Ga4TiSr (P6/mmm) | PET-OMat-S (machine-learned potential) | volume per atom: 21.0 Å^3/atom